First-principles data

When a Zn atom (bonded to 4 O; 3.68 Å from the defect) at an O vacancy (charge 0; the missing O was bonded to 1 In, 2 Ga and 1 Zn; nearest metals Zn at 1.7 Å, Ga at 1.8 Å, Ga at 1.9 Å, In at 2.5 Å and Zn at 3.7 Å) in underdense amorphous InGaZnO4 of density 5.24 g/cm³ is calculated with r²SCAN (remark: such values missed their lab check; a learned potential made the glass), the zinc-67 quadrupolar coupling C_Q is -25.1 MHz and the asymmetry parameter η of the electric field gradient tensor is 0.21. We ran transition-state theory on rev-vdW-DF2//r2SCAN+rVV10 on the reaction O-H* + Ru(C6H6)(chd) → O-Ru(C6H6)(chd·H)* (Ru(C6H6)(chd) = (benzene)(1,3-cyclohexadiene)ruthenium) on amorphous HfO2 with 6.7 OH per nm² (1.19 nm² cell, gas at 10 Pa) (remark: this method missed its lab check on sticking probabilities; a lower path may exist; one patch of a glass that a learned potential made; the product can fall back, so it assumes a further step that takes 1 s) and found that its log10 of the net rate per site in s⁻¹ at 150 °C, ignoring competing reactions is -10.7, its log10 of the net rate per site in s⁻¹ at 250 °C, ignoring competing reactions is -11.6, its log10 of the net rate per site in s⁻¹ at 350 °C, ignoring competing reactions is -12.1 and its log10 of the net rate per site in s⁻¹ at 450 °C, ignoring competing reactions is -12.5. When (1-ethyl-1,4-cyclohexadiene)(ethylbenzene)ruthenium adsorbed on a full inhibitor layer of bis(dimethylamino)dimethylsilane (bound by SiMe2(NMe2)2 + H* → SiC4H12N* + C2H7N; 2.1 per nm²), less one molecule per cell, on a-SiO2 slab with 4.1 surface OH per nm² (A = 1.45 nm², P = 10 Pa) is calculated with transition-state theory on r2SCAN+rVV10 (remark: not checked against measurements; one patch of a glass that a learned potential made; the reference layer relaxed to a lower form; the slab has a lower form; with estimated vibrations), the log10(equilibrium coverage) of the molecularly adsorbed species at 250 °C, as a fraction of sites and with reactions neglected is -6.0. When the reaction Ru(EtCp)* + O* → Ru(cyclo[C(CHCH3)CHCHCHCH])* + OH* on Ru(0001) is calculated with rev-vdW-DF2 (remark: this method puts whole depositions too far uphill), the ΔE of reaction with adsorbates at infinite separation is 0.57 eV.